{"formula": "BeHgGe₂As₄", "sg": "I4̄", "case": "Hᵢ", "xc": "the study of a defect (r²SCAN+rVV10, against HSE06's band edges)", "ΔHf of the defect at EF = E_VBM + Eg/2 in its most favorable growth limit [eV]": 1.70}
{"formula": "AgMo6Te6", "sg": "C2/m", "xc": "r²SCAN+rVV10", "magnetic moment per atom [Bohr magnetons per atom]": 0.00}
{"formula": "lithium metagermanate", "sg": "Cmc2₁", "case": "neutral Vac(Ge), Ge-rich", "xc": "r2SCAN", "formation energy [eV]": 8.36}
{"formula": "CsCu₃Co₄Ge₂O₁₂", "sg": "Amm2", "xc": "r²SCAN+U", "fraction of the Wulff shape covered by the predominant {hkl} family [%]": 62, "area-weighted mean surface energy from the Wulff construction [J m-2]": 0.67}
{"formula": "NaYTe2", "sg": "R-3m", "case": "(10-14) surface", "xc": "r²SCAN+rVV10", "ionization potential [eV]": 5.09}
{"formula": "LiZn₂AlS₄", "sg": "Pc", "xc": "r²SCAN, without spin-orbit coupling, over all directions", "average electron effective mass [m_e]": 0.29}
{"formula": "Ag₂Ge₁₃O₂₄", "sg": "Pm", "xc": "r2SCAN", "mean atomic volume [Å3/atom]": 10.3}
{"formula": "Tb₂Fe₂NiSi₅", "sg": "Ibam", "xc": "r2SCAN", "remark": "4f moments left out", "magnetic moment per atom [Bohr magnetons per atom]": 0.00}
{"formula": "Yb₂Ta₄C₅", "sg": "P3̄m1", "xc": "r2SCAN", "mean atomic volume [Å3/atom]": 13.3}
{"formula": "WMoO₆", "sg": "P2₁/c", "xc": "HSE06", "calculated direct gap Eg^dir [eV]": 2.64, "density [g/cm³]": 5.59, "energy relative to competing phases [meV atom⁻¹]": 5}
{"formula": "Pt2GeSi", "sg": "P21/m", "case": "(011) surface", "xc": "PBEsol", "surface formation energy [J m-2]": 1.18}
{"formula": "HfTi₂SbN₂(0001)", "sg": "P6₃/mmc", "xc": "r2SCAN", "surface formation energy [J m-2]": 0.84}